Simulation summary

formula	symmetry	theory	result
tungsten sulfoselenide	P-3m1	DFT-r2SCAN	1D RMS atomic displacement (S, 0 K) 4.3 pm; 1D RMS atomic displacement (S, 300 K) 7.4 pm; 1D RMS atomic displacement (Se, 0 K) 3.6 pm; 1D RMS atomic displacement (Se, 300 K) 7.2 pm; 1D RMS atomic displacement (W, 0 K) 2.7 pm; 1D RMS atomic displacement (W, 300 K) 6.4 pm
ordered In0.75Al0.25N	Cm	DFT-r2SCAN	1D RMS atomic displacement (N, 0 K) 5.2 pm; 1D RMS atomic displacement (N, 300 K) 7.2 pm; 1D RMS atomic displacement (Al, 0 K) 4.4 pm; 1D RMS atomic displacement (Al, 300 K) 6.5 pm; 1D RMS atomic displacement (In, 0 K) 3.4 pm; 1D RMS atomic displacement (In, 300 K) 6.9 pm
Al7BN8	Cm	DFT-r2SCAN	1D RMS atomic displacement (B, 0 K) 5.5 pm; 1D RMS atomic displacement (B, 300 K) 6.4 pm; 1D RMS atomic displacement (N, 0 K) 4.7 pm; 1D RMS atomic displacement (N, 300 K) 5.7 pm; 1D RMS atomic displacement (Al, 0 K) 4.1 pm; 1D RMS atomic displacement (Al, 300 K) 5.4 pm
strontium zinc oxide	Pnma	DFT-r2SCAN	1D RMS atomic displacement (O, 0 K) 5.9 pm; 1D RMS atomic displacement (O, 300 K) 8.6 pm; 1D RMS atomic displacement (Zn, 0 K) 4.1 pm; 1D RMS atomic displacement (Zn, 300 K) 7.7 pm; 1D RMS atomic displacement (Sr, 0 K) 3.9 pm; 1D RMS atomic displacement (Sr, 300 K) 7.8 pm